Computed values

FeGd2Ir3 in R-3m, No. 166 by PBE → mean atomic volume 18 Å³ per atom
CuFeSe2 in I-42d by r²SCAN+rVV10 → E_form -0.3 eV/atom